Simulation summary

| crystal | case | theory | remark | ⁷¹Ga quadrupolar coupling constant C_Q [MHz] | η (EFG) |
|---|---|---|---|---|---|
| In-Ga-Zn oxide (amorphous, 1:4:1 metal atomic ratio) | Ga atom (bonded to 4 O; 3.54 Å from the defect) at an O vacancy holding one H (charge -1; as H on metal; the missing O was bonded to 3 Ga; nearest metals Ga at 1.7 Å, Ga at 1.7 Å, Ga at 1.7 Å, Ga at 3.5 Å and Ga at 3.7 Å) | r²SCAN | such values missed their lab check; a learned potential made the glass; metals trap two of the electrons, and in HSE06 such forms are almost never as stable as charge +1 | -20.7 | 0.23 |